First-principles data

| Crystal | Space group | Case | Functional | Remark | Electron affinity [eV] |
|---|---|---|---|---|---|
| orthorhombic calcium zirconium oxide | - | (100) facet, terminated by 2 O, with CaO beneath, from the bulk band edges | r2SCAN meta-GGA | - | 2.15 |
| BaZn2Si2O7 | Cmcm | (001) surface, ending in half a plane of Zn over 2 O, from the bulk band edges | HSE06 hybrid DFT | - | 1.97 |
| Ba3Bi2(PO4)4 | C2/c, monoclinic | (100) facet, Ba-terminated, with O beneath, from the bulk band edges | r2SCAN meta-GGA | - | 1.35 |
| germanium(IV) sulfide | I-42d, tetragonal | (110) facet, terminated by half a plane of Ge, with S beneath, from the bulk band edges | HSE06 hybrid DFT | - | 3.40 |
| Ba3SiS5 | Pnma, orthorhombic | (011) facet, S-terminated, with Ba beneath, from the bulk band edges | HSE06 hybrid DFT | - | 0.84 |
| PbFCl-type NdSF | - | (100) facet, NdSF-terminated, with NdSF beneath, from the bulk band edges | r2SCAN meta-GGA | 4f levels left out | 4.07 |
| sillenite Bi12GeO20 | - | (110) facet, terminated by half a plane of Bi, with 3 O beneath, from the bulk band edges | HSE06 hybrid DFT | - | 2.55 |
| Y3AsO6 | Cmc21, orthorhombic | (010) facet, As-terminated, with 2 O, O and 2 Y beneath, from the bulk band edges | r2SCAN meta-GGA | - | 1.26 |
| CaTi4(PO4)6 | R-3 | (0001) surface, ending in Ti over 3 O, from the bulk band edges | HSE06 hybrid DFT | - | 4.41 |
| ordered In1.5Ga0.5O3 | R-3, rhombohedral | (11-20) facet, In-terminated, with O beneath, from the bulk band edges | r2SCAN meta-GGA | - | 4.22 |
| CuP15 | P-1 | (1-10) surface, ending in 2 P over P, from the bulk band edges | r2SCAN+rVV10 | - | 4.01 |
| GdBi2O4I | P4/mmm, tetragonal | (102) facet, O-terminated, with O and GdBi2I beneath, from the bulk band edges | r2SCAN meta-GGA | - | 4.08 |